DFT results

With PET-OMAD-S (machine-learned potential), we obtain for PdAl<sub>6</sub>Ge<sub>2</sub> (#189) a lowest optical phonon at the zone centre (negative if imaginary) of 86.66 cm⁻¹. Calculations on In<sub>3</sub>Ga<sub>2</sub>As<sub>4</sub>P (#160) with GGA-PBEsol yield a lowest optical phonon at the zone centre (negative if imaginary) of 33.53 cm⁻¹, a mean lattice thermal conductivity at 300 K of 15.60 W/(m K), a lattice thermal conductivity across the c axis at 300 K of 16.49 W/(m K) and a mean lattice thermal conductivity at 300 K with a single isotope of each element of 15.69 W/(m K).